Simulation summary

[DFT-r2SCAN] Ba3P6O6N8 (P-3): rms displacement along one axis at 298 K (Ba) = 0.090 Å, rms displacement along one axis at 298 K (P) = 0.061 Å, rms displacement along one axis at 298 K (O) = 0.085 Å, rms displacement along one axis at 298 K (N) = 0.077 Å
[HSE06 + SOC] AsSe2 (C2/m), holes: highest power factor over relaxation time (300 K) = 24 ×10¹⁰ W/(m K² s), highest power factor over relaxation time (600 K) = 59 ×10¹⁰ W/(m K² s), highest power factor over relaxation time (900 K) = 90 ×10¹⁰ W/(m K² s)
[HSE06 + SOC] CaGeF6 (R-3), mobile electrons: Seebeck coefficient at 600 K (doping 1e+18 per cm³) = -529 μV/K, Seebeck coefficient at 600 K (doping 1e+19 per cm³) = -332 μV/K, Seebeck coefficient at 600 K (doping 1e+20 per cm³) = -151 μV/K, Seebeck coefficient at 600 K (doping 1e+21 per cm³) = -41 μV/K
[DFT-r2SCAN] tungsten nitride (W2N) (P6_3/mmc), at T = 300 K: median speed (heat carriers along the best direction) = 1.7 km/s, median lifetime (heat carriers along the best direction) = 49 ps
[HSE06 + SOC] calcium palladium telluride (CaPdTe) (P6_3/mmc), p-type conduction: Seebeck coefficient at 300 K (doping 1e+18 per cm³) = 231 μV/K, Seebeck coefficient at 300 K (doping 1e+19 per cm³) = 93 μV/K, Seebeck coefficient at 300 K (doping 1e+20 per cm³) = 49 μV/K
[DFT-r2SCAN] SrCaTi2Ge2O10 (P2_1), at T = 600 K: lattice thermal conductivity (a) = 2.2 W/(m K), lattice thermal conductivity (b) = 2.1 W/(m K), lattice thermal conductivity (c) = 2.1 W/(m K)
[DFT-PBEsol] NiPt intermetallic (R-3m): current weighted mean free path at 300 K = 26 nm, currents spin polarisation towards the majority = 58 %
[DFT-r2SCAN] niobium boride (Nb3B4) (Immm): thermal pressure at 300 K (a) = 3.9 MPa/K, thermal pressure at 300 K (b) = 4.8 MPa/K, thermal pressure at 300 K (c) = 4.4 MPa/K
[r2SCAN+rVV10] Tl2C2O4 (P2_1/c) (remark: without LO-TO splitting): top optical phonon = 1587 cm⁻¹
[r2SCAN+rVV10] Ca2GaSbSe5 (Cmc21): mean phonon frequency (Ca) = 139 cm-1, mean phonon frequency (Ga) = 177 cm-1, mean phonon frequency (Sb) = 109 cm-1, mean phonon frequency (Se) = 129 cm-1
[DFT-r2SCAN] copper zinc tin oxide (CuZnSnO4) (Imma): rms displacement at 298 K (Sn, a) = 0.068 Å, rms displacement at 298 K (Sn, b) = 0.053 Å, rms displacement at 298 K (Sn, c) = 0.065 Å, rms displacement at 298 K (O, a) = 0.075 Å, rms displacement at 298 K (O, b) = 0.071 Å, rms displacement at 298 K (O, c) = 0.082 Å
[HSE06 + SOC] yttrium scandium sulfide (YSc3S6) (P2_1/m), p-type conduction: Seebeck coefficient at 600 K (doping 1e+18 per cm³) = 553 μV/K, Seebeck coefficient at 600 K (doping 1e+19 per cm³) = 356 μV/K, Seebeck coefficient at 600 K (doping 1e+20 per cm³) = 168 μV/K, Seebeck coefficient at 600 K (doping 1e+21 per cm³) = 28 μV/K
[HSE06 + SOC] yttrium bismuth vanadium oxide (YBiV2O8) (I-4m2), mobile electrons: Seebeck coefficient at 600 K (doping 1e+18 per cm³) = -738 μV/K, Seebeck coefficient at 600 K (doping 1e+19 per cm³) = -539 μV/K, Seebeck coefficient at 600 K (doping 1e+20 per cm³) = -342 μV/K, Seebeck coefficient at 600 K (doping 1e+21 per cm³) = -150 μV/K
[DFT-r2SCAN] calcium aluminum fluoride (Ca2AlF7) (Pnma): strongest infrared line = 546 cm-1, strongest infrared line's intensity = 535 km/mol, total infrared intensity = 3070 km/mol, highest polar longitudinal frequency = 705 cm-1
[DFT-r2SCAN] Ca4Ta6O19 (I23): largest Pockels coefficient = 2.95 pm/V, largest n3r = 24.4 pm/V, largest n3r over the permittivity along the field = 0.66 pm/V, refractive index = 2.023
[DFT-r2SCAN] Ga2Al2GeO8 (C2/m), at 600 K: frequency below which heat is carried in 100 nm grains (50%) = 124 cm-1, frequency below which heat is carried in 100 nm grains (90%) = 372 cm-1